Q: What does HSE06 hybrid DFT give for MgPb2Se4Zn (P-42m, No. 111)?
A: The energy of formation is -0.69 eV/atom.

Q: What does r2SCAN meta-GGA give for BeBiLi (P63mc, No. 186)?
A: The energy of formation is -0.14 eV/atom.